{"compound": "cubic Pt-Cu compound Pt7Cu", "space_group": "Fm-3m, no. 225", "system": "Hf dopant on a Cu site (Hf_Cu), site fraction 1/4", "method": "HSE", "remark": "doubtful", "density of states within about 0.4 eV of the Fermi level [states/eV per atom]": 0.823}